Computed values

hexagonal titanium gold aluminum carbide Ti$_4$AuAlC$_2$ (P-6m2) was studied in r2SCAN, where its net magnetic moment equals 0.1 μB/atom.

tetragonal sodium copper carbide NaCuC$_2$ (P4/mmm) was studied in r2SCAN, where its elastic constant (C11) equals 46.0 GPa, its elastic constant (C12) equals 14.7 GPa, its elastic constant (C13) equals 3.2 GPa, its elastic constant (C33) equals 453 GPa, its elastic constant (C44) equals 3.4 GPa and its elastic constant (C66) equals 16.6 GPa.

Within r2SCAN, LiPuAs2 (Pm) is found to have a volume of 20 Å³/atom.

Within r²SCAN+U, tetragonal magnesium zinc cobalt oxide Mg$_{14}$ZnCoO$_{16}$ (P4/mmm) is found to have a net magnetic moment of 0.0 μB/atom.

cubic MgHfIrPt intermetallic (F-43m) was studied in r2SCAN, where its absorption of a small sphere in water (400 to 700 nm) equals 24 μm²/μm³ and its absorption of a small sphere in water (700 to 1350 nm) equals 4.7 μm²/μm³.

Within r2SCAN, BaBi2Mo4O16 (C2/c) is found to have an electron mass (along a) of 1.2 m_e and an electron mass (along b) of 6.2 m_e.

Within r2SCAN, hexagonal scandium zinc silicide ScZnSi (P6$_3$/mmc) is found to have a reflectance (450 nm) of 50 %, a reflectance (550 nm) of 52 %, a reflectance (633 nm) of 53 % and a reflectance (650 nm) of 54 %.

Within r²SCAN+rVV10, monoclinic bismuth chromium sulfide BiCrS$_2$ (P2$_1$/m) is found to have a states at the Fermi level per eV per atom of its element (Bi 6s) of 0.028, a states at the Fermi level per eV per atom of its element (Bi 6p) of 0.38, a states at the Fermi level per eV per atom of its element (Cr 3d) of 0.033 and a states at the Fermi level per eV per atom of its element (S 3p) of 0.018.

Within r²SCAN+rVV10 shifted to the HSE06 gap, tetragonal barium hafnium sulfide Ba$_3$HfS$_5$ (I4/mcm) is found to have a refractive index at 589 nm (across c) of 2.42 and a refractive index at 589 nm (along c) of 2.44.

Within r2SCAN, LaY4S6 (Cmcm) is found to have a colour CIELAB (L*) of 48, a colour CIELAB (a*) of 30, a colour CIELAB (b*) of 12 and a colour CIELAB (C*) of 33.

Within r2SCAN, KBa4(BO3)3 (Ama2) is found to have a volume of 16 Å³/atom.

La2Rh3Ga (R-3m) was studied in r2SCAN, where its mean Bader basin volume (La) equals 20.0 Å³, its mean Bader basin volume (Rh) equals 19.9 Å³ and its mean Bader basin volume (Ga) equals 14.6 Å³.